Calculated properties

orthorhombic Pb3HfTi2O9 (Cmmm), at 4 GPa by r2SCAN -> maximum first-shell O–neighbour separation r_max 2.059 angstrom, relative volume change -2.114 %
monoclinic vanadium(III) oxyfluoride (P21/c), +0.5% uniaxial strain along [001] by PBEsol -> maximum first-shell O–neighbour separation r_max 2.039 angstrom, avg. transverse strain εT -0.164 %
monoclinic Sn2GeSiO8 (Pm), +1.5% biaxial strain in the (001) plane by PBEsol -> maximum first-shell O–neighbour separation r_max 2.285 angstrom, relative change in the (001) interplanar spacing -1.730 %
orthorhombic silicon dioxide (Imma) by PBE -> maximum first-shell O–neighbour separation r_max 1.626 angstrom
orthorhombic MnTiO4 (Cmmm), +0.8% biaxial strain in the (100) plane by LDA -> maximum first-shell O–neighbour separation r_max 1.990 angstrom, relative change in the (100) interplanar spacing -0.314 %
MgZn2O3 (Cmc21), +1% biaxial strain in the (010) plane by PBE -> maximum first-shell O–neighbour separation r_max 2.025 angstrom, relative change in the (010) interplanar spacing -1.015 %
HfZr3O8 (Amm2) by r2SCAN -> maximum first-shell O–neighbour separation r_max 2.620 angstrom
BiAlO3 (R3m), +1.5% biaxial strain in the (0001) plane by r2SCAN (remark: doubtful) -> maximum first-shell O–neighbour separation r_max 2.001 angstrom